Simulation summary

Within r²SCAN+rVV10, LuO8S2Tl [No. 148] is found to have a lowest optical vibration at Γ of 50 cm⁻¹ and a highest vibration at Γ, with the longitudinal shift of 1275 cm⁻¹.